First-principles data

Q: What does r2SCAN+rVV10 give for the reaction SiH2(NEt2)2 → SiH(NEt2)2* + H* (SiH2(NEt2)2 = bis(diethylamino)silane) at a full inhibitor layer of aniline (bound by aniline → C6H6N* + ½ H2; 2.6 per nm²) on bare Mo(110) (1.54 nm² cell)?
A: The reacting Si-H distance at the transition state is 2.25 Å and the reacting H-Mo distance at the transition state is 2.27 Å.